DFT results

* otherwise clean GaAs(111)A-2×2, reaction H* → H(g) (desorption of a radical) at a surface Ga atom, a neighbouring As bears nothing, 1.66 nm² cell: RPBE//r²SCAN+rVV10 (remark: not checked against measurements) desorption reaction energy 1.78 eV
* otherwise H-terminated 4H-SiC(0001) with bilayer steps, reaction CH3* → CH3(g) (desorption of a radical) at a surface C atom at a step's edge, H on an adjacent C, 2.62 nm² surface cell: ωB97M-V//r²SCAN+rVV10 (remark: not checked against measurements) desorption reaction energy 3.66 eV